Calculated properties

MgAg2SiS2Se2 (space group C2) | DFT (PBEsol) | G_Hill 16.12 GPa | VRH Young's modulus 44.42 GPa | Hill-averaged Poisson ratio 0.378 | longitudinal sound velocity vl (polycrystalline) 4.282 km s⁻¹ | vt (polycrystal) 1.897 km s⁻¹
monoclinic BaCa3Sn2Sb4 (space group C2), at p = 1 GPa | mBEEF | DOS near EF (about ±0.2 eV) 0.349 states/eV per atom
hexagonal LiZr3C2 (space group P6_3/mmc) | SOGGA | calculated energy gap 0.00 eV
triclinic C7H5NO5 (space group P-1), (001) plane strained biaxially by -1.5% | r2SCANh | calculated energy gap 3.39 eV
orthorhombic CrMoB2 (space group Amm2) | DFT (r2SCAN) | DOS near EF (about ±0.2 eV) 0.529 states/eV per atom | mean magnitude of the group velocity on the Fermi surface 4.362 10⁵ m/s
MoRu4Al3 (space group Fmmm) | DFT (PBEsol) (remark: doubtful: it relaxed to a cell whose proportions differ from the given one's by over 8%) | DOS near EF (about ±0.4 eV) 0.456 states/eV per atom
hexagonal LuF3 (lutetium trifluoride) (space group P6_3/mmc) | DFT (PBEsol) | mean atomic volume 11.0 A^3/atom
CsK2MnO4 (space group I-42m) | LDA+U | directionally averaged hole effective mass (harmonic mean) 2.285 m0 | largest atomic spin magnetic moment 1.880 μB